DFT results

| Crystal | Case | Theory | Remark | Result |
|---|---|---|---|---|
| N on C's site with added H near the interface of nitrided SiO2 on the polar faces of 4H-SiC | 6.4 Å into the 4H-SiC from interface 1, the Si face, (0001), of 4H-SiC against nitrided SiO2 | TASK | one site in one model; a metastable level in HSE06; the passivant doesn't stay bonded at the defect; its depth differs with its charge; the same calculation in HSE06 missed its lab check | ε(+2/+1) − E_VBM, 4H-SiC 1.66 eV |
| V_O–2H complex near the Al2O3/4H-SiC(0001) interface | 0.8 Å into the amorphous Al2O3 from interface 1, the Si face, (0001), of 4H-SiC against Al2O3 | DFT (r2SCAN) | one site in one model; the same calculation in HSE06 missed its lab check | ε(+2/0) − E_VBM, 4H-SiC 1.37 eV |